According to DFT (r2SCAN), rhombohedral barium molybdenum oxide (Ba₃MoO₆) (R-3, rhombohedral) has an enthalpy of formation of -2.80 eV per atom.

At the SOGGA level, the (101) facet of tetragonal zirconium tantalum silicide (ZrTa₂Si₂) (P4/mbm, tetragonal) (9.3 Å thick) (remark: doubtful: it includes the strain energy of another functional's geometry) shows a surface formation energy of 2.95 J m-2.

At the hybrid DFT (HSE06) level, Cd2HgZnSe4 (P-4m2) shows a theoretical maximum gap around the Fermi energy of 1.102 eV and a theoretical gap between the highest occupied and lowest unoccupied levels of 1.102 eV.

According to r²SCAN+SOC, tetragonal intermetallic SrRhGa₃ (100) (I4mm, tetragonal) (13.0 Å thick) (remark: doubtful: the cell's symmetry or starting geometry may have kept it from a lower structure) has an electron work function of 3.56 eV.

According to r²SCAN+SOC, a neutral vacancy on the Ge sublattice (V_{Ge}) (4-fold site) in tetragonal calcium zinc aluminum germanide (Ca₂Zn₄AlGe₃) (P-4m2, tetragonal) (supercell size: 40 atoms, reference: pure elements) (remark: doubtful: it includes the strain energy of another functional's geometry) has a defect formation energy of 1.24 eV.

At the r²SCAN+D3(BJ) level, a Cd-for-B substitution (Cd_{B}) in monoclinic CsBC₄N₄ (C2/c, monoclinic) (site fraction 1/4) shows a net magnetic moment of the simulation cell (spin only) of 1 μ_B and a largest atomic spin magnetic moment of 0.112 μ_B.

According to r²SCAN+rVV10, the neutral Mg self-interstitial (Mgᵢ) in monoclinic magnesium nickel fluoride (MgNiF₅) (C2/c, monoclinic) (supercell size: 28 atoms, reference: pure elements) (remark: not the ground state; doubtful: it includes the strain energy of another functional's geometry) has a defect formation energy of -7.99 eV.

According to r²SCAN+D3(BJ), monoclinic Hf₂TaSe₃Te₃ (Cm, monoclinic) has an average interlayer spacing of 6.616 angstrom.